Q: What does rev-vdW-DF2 give for C$_{2}$H$_{6}$ adsorbed on the ScSi (010) face terminated by scandium and silicon (c axis shortest, b axis longest)?
A: The nearest-neighbour C_ads–Sc_surf distance is 2.80 angstrom, the longest carbon-hydrogen bond length in the adsorbate is 1.11 angstrom and the intramolecular C–C bond length of the adsorbed species is 1.52 angstrom.